{"formula": "chalcopyrite AgGaS2", "xc": "DFT (r2SCAN)", "polaron effective mass m_p* (holes) [m₀]": 0.97}
{"formula": "M-DyTaO4", "xc": "DFT (r2SCAN)", "polaron effective mass m_p* (holes) [m₀]": 7.1}